Calculated properties

Formula & Space group & Method & Polycrystalline transverse sound velocity [km/s] & Debye temperature from elastic constants [K] \\
\hline
Sc$_2$Ag$_2$Ti$_2$Se$_5$S$_3$ & Cm & PET-OMAD-S (machine-learned potential) & 1.963 & 236.8 \\